optB88-vdW predicts that the (001) surface of Sr2SnS3 (C2/c) (11.9 Å film) (remark: doubtful: it includes the strain energy of another functional's geometry) has a surface formation energy of 0.63 J/m².
HSEsol+SOC predicts that the (100) surface of AuAsO4 (I-4) (12.1 Å film) (remark: doubtful: it includes the strain energy of another functional's geometry) has a surface formation energy of 0.41 J/m².
LDA predicts that the (100) Cu6MnPt2 surface (C2/m) (10.5 Å slab) (remark: not the ground state; doubtful: it includes the strain energy of another functional's geometry) has a surface formation energy of 2.47 J/m².
LDA gives the (100) surface of CdHg2SeTe2 (Cmc21) (20.2 Å film) (remark: doubtful: it includes the strain energy of another functional's geometry) a surface formation energy of 0.30 J/m².
HSE06 predicts that the (001) AgCu surface (Cmmm) (12.4 Å slab) (remark: doubtful: it includes the strain energy of another functional's geometry) has a surface formation energy of 1.14 J/m².
PBEsol gives the (110) Br6Cs2Ge surface (Fm-3m) (3.8 Å slab) a surface formation energy of 0.12 J/m².
r2SCAN gives the (11-20) surface of Ni3Ag3Sn2 (R-3m) (4.3 Å film) a surface formation energy of 1.02 J/m².
PBEsol gives the (11-20) GeLaRh surface (P63/mmc) (8.5 Å slab) a surface formation energy of 1.32 J/m².
MACE-MPA-0 (machine-learned potential) predicts that the (100) Al2LaNiRh surface (P4/nmm) (4.3 Å slab) has a surface formation energy of 1.12 J/m².
PBEsol gives the (001) InRuZr surface (Cmcm) (11.0 Å slab) a surface formation energy of 1.74 J/m².
LDA gives the (11-20) HInKSb surface (R3m) (13.6 Å slab) (remark: doubtful: it includes the strain energy of another functional's geometry) a surface formation energy of 0.43 J/m².
PBEsol predicts that the (10-10) Ni2Ti surface (P63/mmc) (12.2 Å slab) has a surface formation energy of 2.43 J/m².